First-principles data

formula	space group	system	functional	remark	result
Hf2TaTe6	C2/m	sheet, 2 layers	LDA	-	work function 4.77 eV
monoclinic K2PdSSe	Cm	-	MACE-MPA-0+D3(BJ) (machine-learned potential)	-	shear modulus (Hill average) 16.55 GPa; Young's modulus (Hill average) 42.62 GPa; highest zone-centre vibration of the computed cell 316.9 cm⁻¹; Poisson's ratio (Hill average) 0.288; longitudinal speed of sound in a polycrystal 3.744 km/s; transverse speed of sound in a polycrystal 2.043 km/s
rhombohedral Co3Zn	R-3m	(11-20) surface, 6.3 Å thick	r²SCAN	-	calculated band gap 0.00 eV
trigonal BaSbAs	P3m1	aluminum substituting for arsenic, 1 out of 9	MVS	doubtful: the cells may differ in a second way, such as a distortion that only some of them made, so their differences needn't come from the stated change	density of states within about 0.4 eV of the Fermi level 0.400 states/eV per atom
orthorhombic Y4ZnGa3	Imm2	(0 1 0) surface, 8.6 Å thick	HSE	-	calculated band gap 0.00 eV
tetragonal Nb2MoGa2	P4/mbm	(1 0 0) surface, 10.1 Å thick	HSE	-	density of states within about 0.2 eV of the Fermi level 0.502 states/eV per atom
trigonal Co2AlSi2	P-3m1	-	HSE	-	density of states within about 0.4 eV of the Fermi level 0.229 states/eV per atom
trigonal YAgS2	P3m1	-	HSE	-	elastic constant C44 10.35 GPa; Poisson's ratio (Hill average) 0.355; longitudinal speed of sound in a polycrystal 4.394 km/s; transverse speed of sound in a polycrystal 2.083 km/s; elastic Debye temperature 243.6 K